According to r2SCAN+rVV10, lutetium-doped wurtzite GaN (8.33% of cation sites) (unstressed single-domain crystal, disorder represented by a single Ga₄₄Lu₄N₄₈ quasirandom cell) has a clamped-ion piezoelectric coefficient e33 of -0.86 C m⁻², an e33^int of 1.90 C m⁻² and a clamped-ion elastic stiffness constant c33 of 431 GPa.